First-principles data

optB88-vdW on rev-vdW-DF2 geometries gives an ordered monolayer of the thiol C12H26S (R-SH → RS* + ½ H2, R = dodecyl) on bare Ru(0001) (3.97 molecules per nm², 1 per cell) (remark: not checked against measurements) an energy of reaction per attached molecule starting from the unfunctionalised substrate and the gas (negative if downhill) of -3.45 eV.
ωB97M-V/SMD//B3LYP-D4 with 12 explicit outer waters predicts that aqueous [Cu(CH3S)(H2O)2] (T-shaped, singlet, ligand bound by 1 thiol S; ligand, in any protonation state: methanethiolate) has a total IAO charge of the explicit outer hydration shell of 0.05 e.